First-principles data

## InGa₃Sb₄ in P4̄3m
GGA-PBE results
E_form: -0.14 eV/atom